Calculated properties

Formula, Space group, Case, Method, Remark, Result
ScGaSb2, No. 187, -, r2SCAN+rVV10, -, calculated band gap Eg 0.00 eV
CuNiRu2O6, No. 146, -, r2SCAN+U, -, "highest magnetic moment on any atom 1.57 Bohr magnetons; volume magnetization μ0M 0.34 T; Fermi-level spin polarization magnitude 100 %; lowest energy among non-FM spin configurations, referenced to FM -36 meV per magnetic atom"
W3Re2B4C3, No. 156, -, r2SCAN, -, mass density 14.23 g/cm3; formation energy ΔEcp relative to the most competing phases 19 meV atom⁻¹; energy of cohesion 7.51 eV per atom; D(EF) 0.16 per eV per atom
Li2BaI4, No. 97, -, r2SCAN, -, magnetization M 0.00 Bohr magnetons per atom
Sr5As2S2, No. 63, -, r2SCAN, -, mass density 4.09 g/cm3; formation energy ΔEcp relative to the most competing phases 98 meV atom⁻¹; energy of cohesion 4.04 eV per atom
Zr3Cd2B4, No. 164, -, r2SCAN, -, mass density 7.04 g/cm3; formation energy ΔEcp relative to the most competing phases 20 meV atom⁻¹; energy of cohesion 5.62 eV per atom; D(EF) 0.22 per eV per atom
(111)-oriented SrSbAs2 surface, No. 12, -, r2SCAN+rVV10, -, surface energy per unit area 0.60 J/m²
SrLaFeMoO6, P21, -, r2SCAN+U, -, ΔEf -2.71 eV per atom
Li2FeP4O12, Pc, "ion: Li, by: vacancy, directions: 1", "HSE06 (on a learned potential's structures, which DFT didn't relax again where its forces were small, with any size correction from that potential's own relaxations, and in HSE06's lattice)", here with no correction for the supercell's size, Li vacancy migration barrier along the lowest-energy path (HSE06) 1.01 eV
Li2AgSiO4, No. 7, -, r2SCAN, -, volume per atom 11.1 Å3/atom
NiMo2N3, No. 194, -, r2SCAN, -, calculated band gap Eg 0.00 eV
TiSi2N4, P4122, -, r2SCAN, -, volume per atom 9.1 Å3/atom
Y2Mn2O5, No. 12, -, r2SCAN+U, -, mass density 4.67 g/cm3; formation energy ΔEcp relative to the most competing phases 80 meV atom⁻¹
Rh4Zn3Ge, Im-3m, -, r2SCAN, -, bulk elastic modulus 208 GPa
SrZnBeN2, No. 69, -, r2SCAN, -, volume per atom 13.8 Å3/atom
K2Pd3Ge, R-3m, -, r2SCAN, -, ΔEf -0.24 eV per atom
BaSnMoO6, No. 131, -, r2SCAN, -, ΔEf -2.23 eV per atom
AgCuFe2Se4, No. 82, -, HSEsol, -, highest magnetic moment on any atom 3.68 Bohr magnetons; volume magnetization μ0M 0.00 T
SrBr2Cl4, Cmce, -, r2SCAN+rVV10, -, mass density 3.30 g/cm3; formation energy ΔEcp relative to the most competing phases 49 meV atom⁻¹; energy of cohesion 2.73 eV per atom
CuSc2O3(TeO3), No. 61, -, r2SCAN+rVV10, -, ΔEf -2.40 eV per atom
In2SiTe5, No. 2, spin polarization neglected, r2SCAN+rVV10, -, volume per atom 39.6 Å3/atom
ordered Sn0.75Ge0.25Te, No. 8, -, r2SCAN+rVV10, -, volume per atom 30.8 Å3/atom
TaMn3Co4, I4/mmm, -, revTPSS, -, mass density 10.59 g/cm3; D(EF) 0.74 per eV per atom
B6C2F12, No. 148, -, rev-vdW-DF2, -, ΔEf -2.27 eV per atom